Simulation summary

rhombohedral MgZn4S4Se (11-20) [#160], 3.9 Å film by PBEsol -> ionization energy 5.96 eV
cubic magnesium telluride (1 1 0) [#225], 12.5 Å film by PBEsol+D3(BJ) -> ionization energy 4.80 eV
hexagonal ordered In0.5Ga0.5Se [#186], two-dimensional crystal, 1 layer by HSEsol (remark: doubtful) -> ionization energy 6.45 eV
tetragonal silver gallium sulfide (1 1 0), 8.2 Å film by PBE0@PBE -> ionization energy 7.21 eV
InBP2, slab model of the (11-20) surface, about 7 Å thick (on the ordered crystal's own axes), with Sb for the outermost P by r2SCAN -> ionization energy 4.81 eV
rhombohedral cadmium chloride [#166], two-dimensional crystal, 1 layer by r²SCAN+D3(BJ) -> ionization energy 8.36 eV
Al6Te3Se2S, two-dimensional crystal by LAK (remark: doubtful) -> ionization energy 5.38 eV
PbSiGe2 [P3m1], (11-20) surface, 10.4 Å film by LDA -> ionization energy 4.82 eV